Simulation summary

## AuS2Tl in P4/mbm, no. 127, Ga replacing Tl, 1 in every 8 substituted
GGA-PBEsol results
substitution energy: 0.67 eV